Calculated properties

| Formula | Symmetry | Theory | Elastic Debye temperature θ$_D$ [K] |
|---|---|---|---|
| ZrV2C2 | Immm | HSE06 hybrid DFT | 730.1 |